Simulation summary

[ωB97M-V//ωB97X-D3(BJ)] gaseous GaMe(tBu), name: (tert-butyl)(methyl)gallium: ΔE for cation relaxation from the neutral equilibrium structure = -1.01 eV, ΔE for anion relaxation from the neutral equilibrium structure = -0.34 eV